DFT results

According to LDA, the (0 1 0) surface of orthorhombic NiMo₂B₂ [Immm, #71] (film thickness 4.5 Å) has a mean nearest-neighbor separation of 1.963 angstrom, a film thickness measured between the outermost atomic centers of 3.491 angstrom and a minimum nearest-neighbour distance of 1.742 angstrom.
According to GGA-PBE, a (111) film of Fe3Ga (about 8 Å thick, with Pt for the outermost Fe) has a mean nearest-neighbor separation of 2.559 angstrom, a vertical distance between the top and bottom atoms of 7.090 angstrom and a distance from a substituted site to the nearest host atom in the film of 2.608 angstrom.
According to GGA-PBE, the (10-10) surface of ZnO (film thickness 5.7 Å) has a mean nearest-neighbor separation of 1.896 angstrom, a film thickness measured between the outermost atomic centers of 3.840 angstrom and a minimum nearest-neighbour distance of 1.873 angstrom.
According to PBE+D3(BJ), a sheet of Bi4S3Se3 [C2/m] (2 layers) has a mean nearest-neighbor separation of 2.812 angstrom, a vertical distance between the top and bottom atoms of 16.33 angstrom and an average layer spacing d_avg of 9.384 angstrom.
At the r²SCAN level, the (1 1 0) surface of tetragonal ordered Ti₀.₅Zr₀.₅N [P4/mmm, #123] (film thickness 11.0 Å) shows a mean nearest-neighbor separation of 2.162 angstrom, a film thickness measured between the outermost atomic centers of 9.001 angstrom and a minimum nearest-neighbour distance of 2.048 angstrom.
At the GGA-PBE level, the (1 1 0) surface of c-BAs (film thickness 5.1 Å) shows a mean nearest-neighbor separation of 2.049 angstrom, a film thickness measured between the outermost atomic centers of 3.780 angstrom and a minimum nearest-neighbour distance of 2.037 angstrom.
According to GGA-PBE, the (110) surface of Fe3Co2Ni [P4/mmm] (6.1 Å film) has a mean nearest-neighbor separation of 2.410 angstrom, a film thickness measured between the outermost atomic centers of 4.178 angstrom and a minimum nearest-neighbour distance of 2.356 angstrom.
At the GGA-PBE level, the (0 0 1) surface of monoclinic FeNi [P2/m, #10] (film thickness 22.6 Å) shows a mean nearest-neighbor separation of 2.488 angstrom, a film thickness measured between the outermost atomic centers of 20.48 angstrom and a minimum nearest-neighbour distance of 2.477 angstrom.
At the GGA-PBE level, the (11-20) surface of rhombohedral B₂NP [R3m, #160] (film thickness 8.7 Å) shows a mean nearest-neighbor separation of 1.637 angstrom, a film thickness measured between the outermost atomic centers of 8.133 angstrom and a minimum nearest-neighbour distance of 1.486 angstrom.
At the r²SCAN level, the (11-20) surface of trigonal Ga₂BSbAs₂ [P3m1, #156] (film thickness 7.8 Å) shows a mean nearest-neighbor separation of 2.269 angstrom, a film thickness measured between the outermost atomic centers of 6.555 angstrom and a minimum nearest-neighbour distance of 2.010 angstrom.
According to GGA-PBE, the (100) surface of WMoSi4 [C2/m] (4.1 Å film) has a mean nearest-neighbor separation of 2.523 angstrom, a film thickness measured between the outermost atomic centers of 2.324 angstrom and a minimum nearest-neighbour distance of 2.493 angstrom.
According to GGA-PBEsol, the (0 0 1) surface of monoclinic NbZr [P2₁/m, #11] (film thickness 5.7 Å) has a mean nearest-neighbor separation of 2.730 angstrom, a film thickness measured between the outermost atomic centers of 3.922 angstrom and a minimum nearest-neighbour distance of 2.715 angstrom.
At the GGA-PBEsol level, the (1 0 0) surface of orthorhombic NiSi [Pmmn, #59] (film thickness 5.9 Å) shows a mean nearest-neighbor separation of 2.293 angstrom, a film thickness measured between the outermost atomic centers of 4.356 angstrom and a minimum nearest-neighbour distance of 2.252 angstrom.
According to GGA-PBEsol, the (1 0 0) surface of tetragonal In₂Hg [I4/mmm, #139] (film thickness 8.6 Å) has a mean nearest-neighbor separation of 3.136 angstrom, a film thickness measured between the outermost atomic centers of 6.898 angstrom and a minimum nearest-neighbour distance of 3.099 angstrom.
According to GGA-PBEsol, the (010) surface of Zn2SSe [Cm] (7.8 Å film) has a mean nearest-neighbor separation of 2.303 angstrom, a film thickness measured between the outermost atomic centers of 6.330 angstrom and a minimum nearest-neighbour distance of 2.251 angstrom.
At the GGA-PBE level, the (1 1 0) surface of β-Cu₂P₂O₇ [C2/m, #12] (film thickness 10.4 Å) shows a mean nearest-neighbor separation of 1.613 angstrom, a film thickness measured between the outermost atomic centers of 9.038 angstrom and a minimum nearest-neighbour distance of 1.529 angstrom.
According to GGA-PBE, the (0 1 0) surface of orthorhombic Sn₈CuAu [C222, #21] (film thickness 11.8 Å) has a mean nearest-neighbor separation of 2.783 angstrom, a film thickness measured between the outermost atomic centers of 8.721 angstrom and a minimum nearest-neighbour distance of 2.732 angstrom.
At the GGA-PBE level, the (1 0 0) surface of tetragonal CuLaOS [P4/nmm, #129] (film thickness 8.0 Å) shows a mean nearest-neighbor separation of 2.276 angstrom, a film thickness measured between the outermost atomic centers of 6.182 angstrom and a minimum nearest-neighbour distance of 2.251 angstrom.
At the GGA-PBE level, the (100) surface of WMo [Cmmm] (6.3 Å film) shows a mean nearest-neighbor separation of 2.612 angstrom, a film thickness measured between the outermost atomic centers of 4.436 angstrom and a minimum nearest-neighbour distance of 2.608 angstrom.
At the rev-vdW-DF2 level, a 2D sheet of rhombohedral TiNiCdTe₄ [R3m, #160] (number of layers: 2) shows a mean nearest-neighbor separation of 2.744 angstrom, a vertical distance between the top and bottom atoms of 24.57 angstrom and an average layer spacing d_avg of 13.87 angstrom.
According to LDA, the (1 0 0) surface of monoclinic ZnPtZr₄ [C2/m, #12] (film thickness 5.4 Å) (remark: doubtful: the cell's symmetry or starting geometry may have kept it from a lower structure) has a mean nearest-neighbor separation of 2.741 angstrom, a film thickness measured between the outermost atomic centers of 3.140 angstrom and a minimum nearest-neighbour distance of 2.720 angstrom.
At the r²SCAN level, the (100) surface of KCdSb [P4/nmm] (19.2 Å film) shows a mean nearest-neighbor separation of 3.125 angstrom, a film thickness measured between the outermost atomic centers of 17.13 angstrom and a minimum nearest-neighbour distance of 2.806 angstrom.
At the GGA-PBE level, the (001) surface of rutile SnO2 [P42/mnm] (8.1 Å film) shows a mean nearest-neighbor separation of 2.022 angstrom, a film thickness measured between the outermost atomic centers of 6.699 angstrom and a minimum nearest-neighbour distance of 1.979 angstrom.
At the GGA-PBE level, the (1 0 0) surface of tetragonal Zn₂CdS₃ [I-4m2, #119] (film thickness 3.9 Å) shows a mean nearest-neighbor separation of 2.306 angstrom, a film thickness measured between the outermost atomic centers of 2.379 angstrom and a minimum nearest-neighbour distance of 2.263 angstrom.
At the GGA-PBEsol level, the (100) surface of TaNbN [P4/nmm] (6.2 Å film) shows a mean nearest-neighbor separation of 2.097 angstrom, a film thickness measured between the outermost atomic centers of 4.849 angstrom and a minimum nearest-neighbour distance of 2.016 angstrom.
According to r2SCAN+D3(BJ), a 2D sheet of monoclinic ordered In₀.₇₅Ga₀.₂₅Te [Pm, #6] (number of layers: 3) has a mean nearest-neighbor separation of 2.727 angstrom, a vertical distance between the top and bottom atoms of 23.13 angstrom and an average layer spacing d_avg of 8.804 angstrom.
According to GGA-PBE, the (0 1 0) surface of orthorhombic ordered Hf₀.₅Ti₀.₅Si₂ [Amm2, #38] (film thickness 5.4 Å) has a mean nearest-neighbor separation of 2.522 angstrom, a film thickness measured between the outermost atomic centers of 3.919 angstrom and a minimum nearest-neighbour distance of 2.379 angstrom.
At the GGA-PBEsol level, the (10-10) surface of VMoN2 [P-3m1] (4.8 Å film) shows a mean nearest-neighbor separation of 2.011 angstrom, a film thickness measured between the outermost atomic centers of 3.664 angstrom and a minimum nearest-neighbour distance of 1.967 angstrom.
At the GGA-PBEsol level, the (11-20) surface of hexagonal NbZrN₂ [P-6m2, #187] (film thickness 9.1 Å) shows a mean nearest-neighbor separation of 2.133 angstrom, a film thickness measured between the outermost atomic centers of 7.655 angstrom and a minimum nearest-neighbour distance of 2.018 angstrom.
According to GGA-PBEsol, the (10-10) surface of Ni2In3 [P-3m1] (7.5 Å film) has a mean nearest-neighbor separation of 2.531 angstrom, a film thickness measured between the outermost atomic centers of 6.255 angstrom and a minimum nearest-neighbour distance of 2.456 angstrom.
At the PBE+D3(BJ) level, a 2D sheet of monoclinic Bi₂Sb₂Se₃Te₃ [Pm, #6] (number of layers: 2) shows a mean nearest-neighbor separation of 2.899 angstrom, a vertical distance between the top and bottom atoms of 17.29 angstrom and an average layer spacing d_avg of 9.857 angstrom.
According to GGA-PBEsol, the (100) surface of CoCuAl2 [Pmn21] (8.2 Å film) has a mean nearest-neighbor separation of 2.413 angstrom, a film thickness measured between the outermost atomic centers of 6.810 angstrom and a minimum nearest-neighbour distance of 2.339 angstrom.